Simulation summary

Q: What does PBEsol give for La6SbPSe4 (C2/m, monoclinic) (remark: without LO-TO splitting)?
A: The highest Γ-point phonon frequency is 241 cm-1.

Q: What does LDA give for GaBiO3 (Cm, monoclinic)?
A: The average high-frequency dielectric constant is 5.500 and the long-wavelength refractive index n∞ averaged over polarisation directions is 2.345.

Q: What does LDA give for PbMgS2 (P63mc, hexagonal)?
A: The electron band mass is 0.39 m₀.

Task: estimate the HISS result for Nb2TaP3 (I41md, tetragonal).
Answer: mean atomic volume 15.5 Å^3/atom

Q: What does HSE06 give for Ga4BNP4 (R3m, rhombohedral)?
A: The calculated Eg is 0.49 eV.

In the lab, unstrained Y2O3 (cubic, Ia-3) shows a band gap of 5.6 eV.
Q: What does HSE06 give for A-type Y2O3 (applied [0001]–[11-20] shear of +1.8%)?
A: The calculated lowest direct bandgap is 6.018 eV.

Task: estimate the PBEsol result for CuPS3 (P42/mnm) (remark: without LO-TO splitting).
Answer: highest Γ-point phonon frequency 563 cm-1

Task: estimate the r2SCAN result for Cd3Hg2Se5 (I-4m2) (+2% uniaxial strain along [100], other dimensions held) (remark: without LO-TO splitting).
Answer: highest Γ-point phonon frequency 184 cm-1

Q: What does PET-OMAD-S (machine-learned potential) give for AgSrSeCl (P4/nmm, tetragonal)?
A: The mean atomic volume is 23.1 Å^3/atom.

Q: What does r2SCAN give for Al3As2Sb (I-4m2)?
A: The mean atomic volume is 25.0 Å^3/atom.

Task: estimate the HISS result for AlGa3PN3 (Pm, monoclinic) (uniaxially strained by +1.6% along [100]).
Answer: calculated Eg 1.27 eV

Task: estimate the r2SCAN result for ZnMg3O4 (C2/m, monoclinic).
Answer: average κL at 300 K 15.38 W/m-K and average κL at 300 K (isotopically pure) 16.04 W/m-K